Computed values

Ge, V(Ge)-mediated Te(Ge) diffusion, path: the lowest for long-range travel, charge -2 / DFT-r2SCAN (remark: this method missed its lab check) / ΔP_min, lowest principal value of the transition-state elastic dipole tensor less the orientational average of the ground-state one (P > 0 for expansion) -4.2 eV / intermediate principal component of the activation elastic dipole, saddle point minus orientation-averaged ground state (positive if it expands the crystal) 1.0 eV / maximum eigenvalue of the elastic dipole difference P_saddle − ⟨P_gs⟩, with ⟨ ⟩ the average over orientations (positive = expansive) 2.8 eV
SiF2 on an otherwise clean Ir(111) surface, associative (non-dissociative) adsorption at 0.98 nm⁻² / r2SCAN+rVV10 / net Bader charge of the adsorbate 0.91 e / change in work function on adsorption (ΔΦ) 0.33 eV
Si2N2O in Cmc21, P(Si) center, most stable configuration of each charge state / DFT-HSE06 (remark: not checked against measurements) / minimum principal component of the elastic dipole tensor, charge state +1, Fermi level at the valence band maximum (positive for expansion) -8.8 eV / second-largest principal value of the elastic dipole tensor P_ij at q = +1 with the Fermi level at the valence band edge (positive sign for expansion) -7.5 eV / highest principal component of the elastic dipole tensor, P_max (charge state +1, Fermi level at the valence band maximum, positive for expansion of the host) -5.4 eV
interstitial O2 in a-InGaZnO with In:Ga:Zn = 3:2:1, charge -2, as a peroxide ion, with O bonded to Ga at 1.88 Å, In at 2.37 Å, and O bonded to Zn at 2.02 Å, In at 2.23 Å / DFT-r2SCAN (remark: a learned potential made the glass) / oxygen–oxygen bond length 1.471 Å / highest harmonic wavenumber of the defect with the host atoms frozen 894 cm-1 / Bader charge averaged over those O atoms -0.71 e